| crystal | space group | case | method | remark | result |
|---|---|---|---|---|---|
| orthorhombic Mg5(BO3)3F | Pnma | fluorine interstitial | r2SCAN with HSE06 band edges | - | unpaired electrons (charge +1) 0.00; unpaired electrons (charge 0) 1; unpaired electrons (charge -1) 0.00 |
| tetragonal SrZnPF | P4/nmm | zinc-site iron | r2SCAN with HSE06 band edges | - | unpaired electrons (charge +1) 5; unpaired electrons (charge 0) 4; unpaired electrons (charge -1) 3 |
| monoclinic Rb2NaAl6F21 | C2 | rubidium-site barium | r2SCAN with HSE06 band edges | further charges may be stable; By its imaginary polar vibration the perfect crystal would distort at 0 K, and these numbers are for the undistorted form | unpaired electrons (charge +1) 0.00; unpaired electrons (charge 0) 1 |
| tetragonal Ga2TeSe2 | I41md | selenium-on-gallium antisite defect | r2SCAN+rVV10 with HSE06 band edges | further charges may be stable | unpaired electrons (charge 0) 1; unpaired electrons (charge -1) 0.00; unpaired electrons (charge -2) 1; unpaired electrons (charge -3) 0.00 |
| monoclinic Se2S | C2 | sulfur-site chlorine | r2SCAN+rVV10 with HSE06 band edges | - | unpaired electrons (charge +1) 0.00; unpaired electrons (charge 0) 1; unpaired electrons (charge -1) 0.00 |
| kyanite (Al2SiO5) | P-1 | oxygen vacancy defect, site 2i at 0.44 0.72 0.94 | r2SCAN with HSE06 band edges | further charges may be stable | unpaired electrons (charge +2) 0.00; unpaired electrons (charge +1) 1; unpaired electrons (charge 0) 0.00 |
| majindeite (Mg2Mo3O8) | - | molybdenum-site rhenium | r2SCAN with HSE06 band edges | further charges may be stable | unpaired electrons (charge +1) 0.00; unpaired electrons (charge 0) 1 |
| monoclinic Ba3In2P4 | C2/c | indium-on-barium antisite defect, site 4e at 0 0.1 0.25 | r2SCAN+rVV10 with HSE06 band edges | further charges may be stable | unpaired electrons (charge +1) 0.00; unpaired electrons (charge 0) 1; unpaired electrons (charge -1) 0.00 |
| monoclinic MgBe2Te3 | Cc | beryllium-site aluminum, site 4a at 0.5 0.24 0.99 | r2SCAN+rVV10 with HSE06 band edges | - | unpaired electrons (charge +1) 0.00; unpaired electrons (charge 0) 1; unpaired electrons (charge -1) 0.00 |
| cubic ordered Cd0.75Zn0.25Se | P-43m | selenium interstitial | r2SCAN+rVV10 with HSE06 band edges | - | unpaired electrons (charge +1) 1; unpaired electrons (charge 0) 0.00 |
| orthorhombic BaZn2O3 | Immm | zinc interstitial | r2SCAN with HSE06 band edges | - | unpaired electrons (charge +2) 0.00; unpaired electrons (charge +1) 1; unpaired electrons (charge 0) 0.00 |
| argyrodite Ag7PS6 | - | sulfur interstitial | r2SCAN with HSE06 band edges | further charges may be stable | unpaired electrons (charge +1) 1; unpaired electrons (charge 0) 0.00; unpaired electrons (charge -2) 0.00 |
| wurtzite ZnS | - | zinc-site lithium | r2SCAN with HSE06 band edges | further charges may be stable | unpaired electrons (charge 0) 1; unpaired electrons (charge -1) 0.00 |
| orthorhombic K2Te3 | Pnma | tellurium-site antimony, site 4c at 0.38 0.25 0.19 | r2SCAN+rVV10 with HSE06 band edges | further charges may be stable | unpaired electrons (charge 0) 1; unpaired electrons (charge -1) 0.00 |
| orthorhombic Mg2ZnSe2S | Cmc21 | selenium vacancy defect | r2SCAN with HSE06 band edges | - | unpaired electrons (charge +2) 0.00; unpaired electrons (charge 0) 0.00; unpaired electrons (charge -1) 1 |
| orthorhombic BaGe2 | - | germanium-site antimony, site 4c at 0.42 0.25 0.59 | r2SCAN with HSE06 band edges | - | unpaired electrons (charge +1) 0.00; unpaired electrons (charge 0) 1 |
| cubic Mg6ZrO8 | Fm-3m | magnesium interstitial | r2SCAN with HSE06 band edges | further charges may be stable; The perfect crystal gains by a distortion that a defect or a carrier set off in another calculation, so it is probably unstable at 0 K, and these numbers are for the undistorted form | unpaired electrons (charge +2) 0.00; unpaired electrons (charge +1) 1 |
| triclinic Y4Zr3O12 | P-1 | oxygen interstitial | r2SCAN with HSE06 band edges | - | unpaired electrons (charge +2) 0.00; unpaired electrons (charge +1) 1; unpaired electrons (charge 0) 0.00; unpaired electrons (charge -2) 0.00 |
| orthorhombic Cs2RbInP2 | Ibam | indium-site tin | r2SCAN+rVV10 with HSE06 band edges | further charges may be stable | unpaired electrons (charge +1) 0.00; unpaired electrons (charge 0) 1 |
| orthorhombic In2SnO5 | Cmcm | indium-on-tin antisite defect | r2SCAN with HSE06 band edges | - | unpaired electrons (charge +2) 1; unpaired electrons (charge +1) 0.00; unpaired electrons (charge 0) 1; unpaired electrons (charge -1) 0.00 |
| trigonal SrCu2GeS4 | P3221 | germanium-on-copper antisite defect | r2SCAN with HSE06 band edges | - | unpaired electrons (charge +1) 0.00; unpaired electrons (charge -1) 0.00; unpaired electrons (charge -2) 1 |
| tetragonal ordered Mg0.5Zn0.5S | P-4m2 | magnesium interstitial | r2SCAN with HSE06 band edges | - | unpaired electrons (charge +2) 0.00; unpaired electrons (charge +1) 1; unpaired electrons (charge 0) 0.00 |
| zircon-type ErPO4 | - | oxygen-site nitrogen | r2SCAN with HSE06 band edges | - | unpaired electrons (charge +1) 2; unpaired electrons (charge 0) 1; unpaired electrons (charge -1) 0.00 |
| monoclinic SrSn(PO4)2 | C2/c | tin-on-strontium antisite defect | r2SCAN with HSE06 band edges | further charges may be stable | unpaired electrons (charge +2) 0.00; unpaired electrons (charge +1) 1; unpaired electrons (charge 0) 0.00 |
| triclinic ordered Hf0.75Ti0.25O2 | P-1 | titanium-site aluminum | r2SCAN with HSE06 band edges | - | unpaired electrons (charge +1) 0.00; unpaired electrons (charge 0) 1; unpaired electrons (charge -1) 0.00 |
| orthorhombic KCa4(BO3)3 | Ama2 | oxygen vacancy defect, site 4b at 0.25 0.03 0.59 | r2SCAN with HSE06 band edges | further charges may be stable | unpaired electrons (charge +2) 0.00; unpaired electrons (charge 0) 0.00; unpaired electrons (charge -1) 1; unpaired electrons (charge -2) 0.00 |
| monoclinic Pb2Ti3O8 | C2/m | titanium-site chromium, site 4h at 0 0.26 0.5 | r2SCAN+rVV10 with HSE06 band edges | - | unpaired electrons (charge +2) 0.00; unpaired electrons (charge +1) 1; unpaired electrons (charge 0) 2; unpaired electrons (charge -1) 3 |
| K3Al2As3 | P21/m | Mn on Al's site | r2SCAN+rVV10 with HSE06 band edges | - | unpaired electrons (charge +1) 3; unpaired electrons (charge 0) 4; unpaired electrons (charge -1) 5 |
| wollastonite-1A (CaSiO3) | - | oxygen-site carbon, site 2i at 0.27 0.32 0.28 | r2SCAN with HSE06 band edges | - | unpaired electrons (charge +4) 0.00; unpaired electrons (charge +3) 1; unpaired electrons (charge +2) 0.00; unpaired electrons (charge +1) 1; unpaired electrons (charge 0) 2; unpaired electrons (charge -1) 1 |
| ferroelectric LiNbO3 | R3c | hydrogen interstitial defect | r2SCAN with HSE06 band edges | - | unpaired electrons (charge +1) 0.00; unpaired electrons (charge 0) 1; unpaired electrons (charge -1) 0.00 |
| orthorhombic CsCuS4 | P212121 | sulfur-site arsenic, site 4a at 0.15 0.36 0.85 | r2SCAN+rVV10 with HSE06 band edges | - | unpaired electrons (charge +1) 0.00; unpaired electrons (charge 0) 1; unpaired electrons (charge -1) 0.00 |
| rhombohedral Ti3W(PO4)6 | R3 | oxygen-site fluorine, site 9b at 0.02 0.82 0.05 | r2SCAN with HSE06 band edges | further charges may be stable | unpaired electrons (charge +1) 0.00; unpaired electrons (charge 0) 1 |